DFT results

MnSn2O2Cl2 (C2/m), sheet, 2 layers by HSEsol (remark: not the ground state) => conduction band minimum below the vacuum level 3.4 eV
CZTSe (I-42m), scandium atom occupying a tin lattice site (ScSn), substitution level 1/4 by MS-B86bl (remark: doubtful: it includes the strain energy of another functional's geometry) => substitution energy E_sub -2.6 eV
Sr5Bi2O2 (P4/mmm) by SCAN => electron effective mass m* 0.18 m₀
AuPt8 (Immm) by PET-OMAD-S (machine-learned potential) => compression modulus 248 GPa
Ga2Ni8Sb, (001) film, around 11 Å in thickness, indices relative to the ordered structure's axes by HSE => workfunction 4.4 eV
BPSe4 (I-4), neutral Se-on-B antisite, 30-atom cell, from the pure elements by WC (remark: doubtful: it includes the strain energy of another functional's geometry) => energy of formation 2.3 eV
Ta6Nb (R-3), neutral Nb vacancy, 35-atom cell, Ta-rich by GGA-PBEsol => energy of formation 3.2 eV
Co2LaBP (I4mm), yttrium atom occupying a lanthanum lattice site (YLa), substitution level 1/5 by PBEsol+DMFT => largest persistent d-electron local moment in the paramagnet 0.113 Bohr magnetons, max. instantaneous d moment 1.404 Bohr magnetons